## cubic Mn3TlV4O12 in Im-3
DFT (r2SCAN) results
max. atomic spin moment ms: 4.230 μB

## Y5Fe4Rh11B4 in P4/mmm
DFT (PBE) results
max. atomic spin moment ms: 1.950 μB

## cubic Co2Hf in Fd-3m
DFT (PBEsol) results
max. atomic spin moment ms: 0.162 μB
aggregate shear-wave velocity VS: 2.868 km s⁻¹
Debye temperature ΘD from the average sound velocity: 404.9 K
lab value: Debye temperature = 368 K (from elastic constants)

## monoclinic Ta2YTiO8 in C2
DFT (PBE) results
max. atomic spin moment ms: 0.728 μB

## rhombohedral FeBiLa2O6 in R-3
DFT (LDA) results
max. atomic spin moment ms: 4.036 μB

## monoclinic MnNa2O2 in C2/c
DFT (r2SCAN) results
max. atomic spin moment ms: 4.370 μB

## orthorhombic Ni4CaO6 in Cmcm
PBE+U results
max. atomic spin moment ms: 1.660 μB

## monoclinic VZrSe4 in Pc
hybrid DFT (HSE06) results
max. atomic spin moment ms: 1.777 μB